compound  symmetry  case  measured  theory  remark  result
ordered Mg0.5Zn0.25Cd0.25Te  #6  +2.4% biaxial strain in the (001) plane, other dimensions held  -  PBEsol  doubtful  average high-frequency dielectric constant 7.062; mean long-wavelength refractive index 2.658
CsNO3  Pmmn  -  CsNO3 (hexagonal, P31): refractive index 1.55  HLE16  -  average high-frequency dielectric constant 2.096; mean long-wavelength refractive index 1.448
anatase O2Ti  #141  +3% shear strain between [001] and [100]  unstrained O2Ti (anatase, I41/amd): electronic permittivity 6.25 (single crystal, from square of refractive index), refractive index 2.554 (at 589 nm)  PBEsol  -  average high-frequency dielectric constant 6.663; mean long-wavelength refractive index 2.581
KLiPdCl6  P312  -  -  AM05  -  average high-frequency dielectric constant 3.520; mean long-wavelength refractive index 1.876
ordered CsCaAs0.5Sb0.5  #99  -  -  r2SCAN  -  average high-frequency dielectric constant 5.515; mean long-wavelength refractive index 2.348; refractive index difference ne − no -0.093
Cl4I2Rb2Se  #139  -  -  PBEsol  -  average high-frequency dielectric constant 5.202; mean long-wavelength refractive index 2.281
tetragonal O3PbTi  -  +0.75% shear strain between [001] and [100]  unstrained O3PbTi (P4mm): electronic permittivity 7 (300 K), refractive index 2.668 (ceramic, at 633 nm)  LDA  -  average high-frequency dielectric constant 6.565; mean long-wavelength refractive index 2.562
Cd3ZnSe4  Cm  -  -  PBEsol  doubtful  average high-frequency dielectric constant 7.771; mean long-wavelength refractive index 2.788